{"formula": "TlPt2Se3", "sg": "No. 164", "xc": "DFT-HSE06", "theoretical energy band gap [eV]": 0.79}
{"formula": "La2RhSn4", "sg": "P-1", "xc": "DFT-r2SCAN", "theoretical energy band gap [eV]": 0.00}
{"formula": "CaCo3O6", "sg": "No. 174", "xc": "r2SCAN+U", "theoretical energy band gap [eV]": 0.60}
{"formula": "NeHg2Cl4", "sg": "No. 82", "xc": "DFT-HSE06", "theoretical energy band gap [eV]": 3.03}
{"formula": "YOs2B3", "sg": "No. 63", "xc": "DFT-r2SCAN", "theoretical energy band gap [eV]": 0.00}
{"formula": "ordered Br0.5Cl3.5O", "sg": "No. 1", "xc": "rev-vdW-DF2", "theoretical energy band gap [eV]": 1.07}
{"formula": "Ni9O10", "sg": "No. 2", "xc": "r2SCAN+U", "theoretical energy band gap [eV]": 0.00}
{"formula": "RaInAlTe4", "sg": "I-4", "xc": "HSE06+D3", "theoretical energy band gap [eV]": 2.05}